Calculated properties

CoIr3C (P4/mmm) | DFT-PBE (remark: doubtful: the cell and its end members may not have kept one structure) | ΔH_mix relative to Co4C (Pm-3m) and Ir4C (Pm-3m) -60.57 meV per atom